r²SCAN with half a core hole run on amorphous gallium-zinc oxide (1:2 Ga:Zn), hydroxyl's O at interstitial H (charge +1) (remark: such values missed their lab check; a learned potential made the glass; most sites include a lasting rearrangement of the glass) finished: onset of the O K-edge absorption (where the cross-section reaches 0.25 Mb, with 1 eV broadening, calibrated to ZnO's measured peak, mean over the 3 sites where it's bonded to 2 Zn) = 533.69 eV, onset of the O K-edge absorption (where the cross-section reaches 0.25 Mb, with 1 eV broadening, calibrated to ZnO's measured peak, mean over the 9 sites where it's bonded to 3 Zn) = 533.91 eV, centroid of the O K-edge absorption (over 528 to 548 eV, with 1 eV broadening, calibrated to ZnO's measured peak, mean over 27 sites) = 540.24 eV, centroid of the O K-edge absorption (over 528 to 548 eV, with 1 eV broadening, calibrated to ZnO's measured peak, lowest of 27 sites) = 539.31 eV, centroid of the O K-edge absorption (over 528 to 548 eV, with 1 eV broadening, calibrated to ZnO's measured peak, highest of 27 sites) = 540.72 eV, scatter (1σ) of the centroid of the O K-edge absorption (over 27 sites) = 0.30 eV